We ran r2SCAN+rVV10 on a surface Mo atom (bonded to O and 10 Mo, and to 2 C of the adsorbate; 1.0 Å below the adsorbate-free surface's top heavy atom) beside intact adsorbed tricarbonyl(1,3-cyclohexadiene)ruthenium on 0.5 ML O(3-fold hollow)/Mo(110)-(2×1) (at a coverage of 0.89/nm²) (remark: a bond of the surface opens) and found that its bond length Mo-O is 2.11 Å, its shortest bond length Mo-Mo is 2.60 Å, its longest bond length Mo-Mo is 3.30 Å, its shortest bond length Mo-C (to the adsorbate) is 2.18 Å and its longest bond length Mo-C (to the adsorbate) is 2.46 Å.